Crystal  Space group  Functional  Result
hexagonal Al$_3$RuTh$_3$Si$_2$  P$\bar{6}$2m, no. 189  phonons alone in r²SCAN, at 300 K  electron λ$_{mfp}$ (300 K, r2SCAN) 4.6 nm
orthorhombic SrBr$_2$  Pmn2$_1$, no. 31  r²SCAN  calculated smallest direct gap 4.90 eV